First-principles data

r2SCAN on HSE06 geometries gives Nb on Hf's site next to a vacancy of O in monoclinic HfO2 (space group P21/c) (charge +2, spin 1/2, on the O site with 3 Hf at a mean 2.08 Å, about C1 symmetry, nucleus: O with 1 Nb at 1.97 Å and 2 Hf at 2.12 to 2.17 Å, 1.97 Å from the atom with the most spin) a ¹⁷O NQCC of -2.04 MHz and a net spin within the atom's Voronoi cell of 0.057 electrons.
r2SCAN on HSE06 geometries predicts that the Zr_Al–La_Al pair in alpha-alumina (charge 0, spin 1/2, about C3 symmetry, nucleus: O with 2 Al at 1.83 Å, 1 Zr at 2.13 Å and 1 La at 2.48 Å, 2.13 Å from the atom with the most spin, mean of 3 alike) has a ¹⁷O NQCC of -3.53 MHz and a net spin within the atom's Voronoi cell of 0.044 electrons.
r2SCAN on HSE06 geometries predicts that Fe on Ga's site next to Li on Ga's site in β-Ga2O3 (space group C2/m) (charge +1, spin 3, on the Ga site with 4 O at a mean 1.84 Å and the Ga site with 6 O at a mean 2.00 Å, about C1 symmetry, nucleus: O with 2 Ga at 1.90 to 2.02 Å and 1 Li at 1.95 Å, 4.61 Å from the atom with the most spin) has a ¹⁷O NQCC of -10.9 MHz and a net spin within the atom's Voronoi cell of 0.756 electrons.
r2SCAN on HSE06 geometries gives the Nb_Zr–C_O pair in monoclinic zirconia (charge 0, spin 1/2, on the O site with 4 Zr at a mean 2.21 Å, about C1 symmetry, nucleus: O with 3 Zr at 2.05 to 2.17 Å, 2.95 Å from the atom with the most spin) (remark: this charge is never the stable one) a ¹⁷O NQCC of -0.51 MHz and a net spin within the atom's Voronoi cell of 0.024 electrons.